Simulation summary

We ran DFT-r2SCAN on nalipoite (NaLi2PO4) and found that its formation energy is -2.53 eV/atom.
When NaLa(SO4)2 (sodium lanthanum sulfate) (space group P-1, no. 2) is calculated with DFT-r2SCAN, the formation energy is -2.26 eV/atom.
When TlBiTe2 (thallium bismuth telluride) (space group R-3m, no. 166) is calculated with r²SCAN+rVV10, the formation energy is -0.34 eV/atom.
We ran DFT-r2SCAN on La3GaOS5 (space group Pnma, no. 62) and found that its formation energy is -2.36 eV/atom.
When Ba2CoUO6 (space group Fm-3m, no. 225) is calculated with r²SCAN+U, the formation energy is -2.95 eV/atom.
We ran DFT-r2SCAN on CsSbO(OH)4 (space group P-1, no. 2) and found that its formation energy is -1.40 eV/atom.
When 2H-NbS2 (space group P63/mmc) is calculated with r²SCAN+rVV10, the formation energy is -1.23 eV/atom. Experiment gives NbS2 (phase not stated) a formation enthalpy of -356 kJ/mol (298.15 K).
When CuZn2GaTe4 (space group I-42m) is calculated with r²SCAN+rVV10, the formation energy is -0.42 eV/atom.